| Compound | Space group | Case | Method | Remark | Result | lab value |
|---|---|---|---|---|---|---|
| Ru(C5H5)2 adsorbed on the clean Pd(111) surface | - | coverage 0.95 per nm², intact | rev-vdW-DF2 | - | min. d(C–Pd), adsorbate C to surface Pd 2.51 Å | - |
| amorphous In-Ga-Zn-O (In:Ga:Zn = 2:1:3) | - | O atom (bonded to 1 In, 1 Ga and 2 Zn at 1.97 to 2.17 Å), defect-free, quenched sample 1 | LAK on r²SCAN geometries | such values missed their lab check; a learned potential made the glass | C_Q(¹⁷O) -3.00 MHz | - |
| amorphous SiO2 with 4.1 OH/nm² | - | reaction O-H* + HfCpCl3 → O-Hf(C5H5)Cl2* + HCl (HfCpCl3 = trichloro(cyclopentadienyl)hafnium) at a full inhibitor layer of acetic acid (bound by AcOH + OH* → C2H3O2* + H2O; 3.4 per nm²), less one molecule per cell,, 1.45 nm² cell | HSE06-D3(BJ)//r²SCAN+rVV10 | not checked against measurements; one patch of a glass that a learned potential made; the slab has a lower form | apparent activation energy relative to the separated reactants -0.24 eV; energy barrier with respect to the adsorbed state 0.72 eV; shift of the transition-state energy by the inhibitor, inhibited less uninhibited surface, each at its best site 0.27 eV; ΔE_rxn (separated reactants → adsorbed products) -0.57 eV; reaction energy including product desorption, relative to the separated reactants -0.19 eV | - |
| SiF2I surface species on a NbSi2(10-12) slab with silicon termination | - | - | rev-vdW-DF2 | some starts fell apart, so it may be short-lived | minimum bond length from adsorbed-species silicon to surface niobium 2.57 Å; minimum bond length from adsorbed-species iodine to surface silicon 3.06 Å; minimum bond length from adsorbed-species iodine to surface niobium 3.11 Å; length of the F–Si bond in the adsorbed state 1.62 Å; length of the Si–I bond in the adsorbed state 2.72 Å | - |
| zirconium nitride | Fm-3m, cubic | in tension along [100], other stresses relaxed | DFT (r2SCAN) | past the first instability in r2SCAN | ε_trans (⊥ load, ⊥ [010]) at ε_axial = +10% -1.4 %; ε_trans (⊥ load, ⊥ [010]) at ε_axial = +12.5% -1.8 %; ε_trans (⊥ load, ⊥ [010]) at ε_axial = +15% -2.1 % | - |
| rutile-phase TiO2 containing 1 Al and 1 Ta in place of Ti atoms per 8 formula units | - | lowest arrangement found, (110) film clamped to the lattice of SnO2, space group Cm | r²SCAN+rVV10 | not checked against measurements; functionals give different space groups; for one orientation of the dopants | effective coordination number (ECN) of aluminum 5.8; maximum Al displacement from the ideal position 0.10 Å; average bond length d_av of Ta 1.966 Å; d_min of Ta bonds 1.913 Å; effective coordination number (ECN) of tantalum 5.1; maximum Ta displacement from the ideal position 0.23 Å | - |
| RuCp2 adsorbed on bare GaN(10-10) | - | coverage 1.01 per nm², intact | RPBE-D3//r²SCAN+rVV10 | not checked against measurements; partly dissociated, with a bond stretched by over 18% | E_ad (negative values indicate attraction to the surface) -1.60 eV | - |
| vanadium disilicide | P6222, hexagonal | (10-10) slab, outer planes as cut: Si2/Si/V2/Si at depths of 0.0/0.6/1.3/2.0 Å | optB88-vdW//rev-vdW-DF2 | not checked against measurements | electron work function 4.58 eV | VSi2 (P6222): work function = 3.2 eV (298 K) |
| stack of α-In2Se3-type Ga2Se3 (fourfold side down), α-In2Se3-type Ga2Se3 (fourfold side down) and α-In2Se3-type Ga2Se3 (fourfold side up) (bottom to top) in AbBcA BcCaB CbAaC stacking | - | sites lettered from the bottom, anions in capitals | rev-vdW-DF2 | not checked against measurements; rough, as the gap is nearly or fully closed | interlayer binding energy per unit area per interface 17.40 meV Å⁻²; electrostatic potential offset between vacuum plateaus (top minus bottom) -785.6 mV; vertical electric polarisation P_2D (upwards taken as positive) -6.956 pC/m | - |
| adsorbed TiF4 on Si–Ti-terminated C54-TiSi2(131) (lattice constants ordered a < b < c) | - | - | detailed balance with unit sticking on r²SCAN+rVV10//rev-vdW-DF2 | the same calculation in rev-vdW-DF2 missed its lab check on binding energies; some starts fell apart, so it may be short-lived | log10(k_d/s⁻¹) for desorption at 200 °C -13.7; log10(k_d/s⁻¹) for desorption at 300 °C -8.5; log10(k_d/s⁻¹) for desorption at 400 °C -4.8 | - |
| free-standing ZrO2 slab (parent phase: polar orthorhombic Pca21, orientation: (010), cation layers: 6) | - | polar axis c, in-plane lattice relaxed, with areas as cut, bare | r²SCAN+rVV10 | not checked against measurements | bulk-normalized polar displacement at the slab center (component along the bulk polarization) 109 %; in-plane cation–anion polar displacement magnitude δ_∥ at the film center 0.314 Å; mid-film cation–anion polar displacement (out-of-plane magnitude) 0.000 Å | - |
| a-InGaZnO4 at a low density of 5.53 g/cm³ | - | O atom (bonded to 2 Ga and 1 Zn; to 3 Ga and 1 Zn without the defect; 2.10 Å from the defect) at an O vacancy (charge 0; the missing O was bonded to 1 In, 1 Ga and 2 Zn; nearest metals In at 1.9 Å, Zn at 2.0 Å, Zn at 2.2 Å, Ga at 2.3 Å and Zn at 3.6 Å) | DFT (r2SCAN) | not checked against measurements; a learned potential made the glass; with the core hole its sign may differ | O 1s binding energy shift in the initial-state approximation, relative to the O mean in the pristine film -0.50 eV; O 1s binding energy shift in the initial-state approximation, relative to the same atom without the defect 0.14 eV | - |
| gaseous AgCl(CNMe) | - | name: chloro(methyl isocyanide)silver | r²SCAN-D4//ωB97X-D3(BJ) | not checked against measurements | vertical ionization energy 9.07 eV; adiabatic IP 9.09 eV; adiabatic EA 0.79 eV; anion VDE 1.84 eV | - |
| ordered Hf0.5Zr0.5O2 | Pc, monoclinic | V(O)-Al(Zr) complex, polar orthorhombic phase, Hf and Zr in alternate (001) planes, charge +2, spin 1/2, on the O site with 2 Hf and 2 Zr at a mean 2.19 Å, about C1 symmetry, nucleus: O with 1 Al at 1.98 Å, 1 Zr at 2.04 Å and 1 Hf at 2.14 Å, 2.41 Å from the atom with the most spin | hybrid DFT (HSE06) | - | isotropic ¹⁷O hyperfine constant A_iso -32.0 MHz; A_dip(¹⁷O) (A∥ = A_iso + 2A_dip) -24.5 MHz; ¹⁷O nuclear quadrupole coupling e²Qq/h -1.75 MHz; quadrupolar asymmetry parameter η_Q 0.64; atomic spin population (Voronoi partitioning) 0.144 electrons; s-projected spin magnetization within the atom's PAW sphere 0.005 electrons | - |
| Be-doped wurtzite ZnO with Be on 25% of cation sites | - | (0001) film at -3% biaxial strain, one quasi-random Zn36Be12O48 cell | DFT (PBEsol) | not checked against measurements | a-axis lattice parameter 2.999 Å; c-axis lattice constant 5.145 Å | - |
| amorphous indium zinc oxide with an atomic In:Zn ratio of 1:5 | - | Zn atom (neighbours O at 1.91, 1.92 and 1.95 Å; nearest metal Zn at 2.69 Å; 2.02 Å from the defect) at an O vacancy (charge +1; the missing O was bonded to 1 In and 4 Zn; nearest metals Zn at 2.0 Å, Zn at 2.0 Å, Zn at 2.0 Å, In at 2.5 Å and Zn at 2.7 Å) | DFT (r2SCAN) | a learned potential made the glass; it may ionize in a larger cell; this form is never the stable one in HSE06 | s-projected atomic spin population (PAW sphere) 0.024 electrons; p spin population ρ_p inside the atom's PAW sphere 0.033 electrons; local d spin magnetization in the PAW sphere 0.009 electrons | - |
| gas-phase dissociative ionization e⁻ + SiMe(vinyl) → Si(vinyl)⁺ + CH3 + 2 e⁻ | - | - | B2GP-PLYP-D3(BJ)//ωB97X-D3(BJ) | not checked against measurements | thermodynamic threshold (T = 0 K) 9.84 eV | - |
| homogeneous gas-phase ligand-transfer reaction RuOF4 + SiH3N(CH3)2 → RuO(N(CH3)2)F3 + SiH3F | - | - | transition-state theory with Eckart tunneling on r²SCAN-D4//ωB97X-D3(BJ) | not checked against measurements; in ωB97M-V at 300 °C it's limited by collisions, so only an upper bound; overstated, as the saddle lies below the reactants | common logarithm of the high-pressure limiting rate coefficient in cm³ molecule⁻¹ s⁻¹ at 100 °C -9.5; common logarithm of the high-pressure limiting rate coefficient in cm³ molecule⁻¹ s⁻¹ at 200 °C -9.5; common logarithm of the high-pressure limiting rate coefficient in cm³ molecule⁻¹ s⁻¹ at 300 °C -9.4; common logarithm of the high-pressure limiting rate coefficient in cm³ molecule⁻¹ s⁻¹ at 400 °C -9.4 | - |
| rutile tin dioxide | - | point defect Fe(Sn), charge 0, spin 2, about D2h symmetry, nucleus: O with 1 Fe at 1.91 Å and 2 Sn at 2.11 to 2.12 Å, 1.91 Å from the atom with the most spin, mean of 4 alike | hybrid DFT (HSE06) | - | p contribution to the site's PAW-sphere spin magnetisation -0.014 electrons | - |
| gas-phase reaction [MoH5]2 → 2 MoH5 | - | - | a collision-limit estimate on ωB97M(2)//PBE0-D3(BJ) | not checked against measurements; far from the other functionals | maximum possible log10 k∞ at 200 °C, k∞ in s⁻¹ -21.5; maximum possible log10 k∞ at 300 °C, k∞ in s⁻¹ -14.4; maximum possible log10 k∞ at 400 °C, k∞ in s⁻¹ -9.4 | - |
| single gas-phase pair of neutral N and Ni atoms | - | lowest electronic state found, classical scattering by the repulsive part of the potential, by centre-of-mass energy | scalar-relativistic CCSD(T) | not checked against measurements | momentum transfer cross-section σ_mt at a collision energy of 100 eV 1.89 Å²; momentum transfer cross-section σ_mt at a collision energy of 300 eV 1.11 Å²; momentum transfer cross-section σ_mt at a collision energy of 1000 eV 0.557 Å²; momentum transfer cross-section σ_mt at a collision energy of 3000 eV 0.237 Å² | - |
| the gas-phase reaction CoCp(cod) → CoCp + cod | - | cod: 1,5-cyclooctadiene | a collision-limit estimate on PBE0-D3(BJ) | not checked against measurements | maximum possible log10 k∞ at 200 °C, k∞ in s⁻¹ -6.2; maximum possible log10 k∞ at 300 °C, k∞ in s⁻¹ -1.5; maximum possible log10 k∞ at 400 °C, k∞ in s⁻¹ 1.7 | - |
| Al7BN8 | Cm, monoclinic | point defect Mo(B), an ordered alloy | DFT (r2SCAN) | the spin is unsure | unpaired-spin count for q = +3 0.0; unpaired-spin count for q = +2 1; unpaired-spin count for q = +1 2; unpaired-spin count for q = -1 4; Mo local moment for q = +2 (PAW sphere) 0.79 Bohr magnetons; Mo local moment for q = +1 (PAW sphere) 1.60 Bohr magnetons | - |
| the gas-phase dissociative ionization e⁻ + CH2FCF2 → CF2 + CH2F⁺ + 2 e⁻ | - | parent molecule: 1,1,2-trifluoroethyl radical | B2GP-PLYP-D3(BJ)//ωB97X-D3(BJ) | not checked against measurements | thermodynamic threshold (T = 0 K) 11.46 eV | - |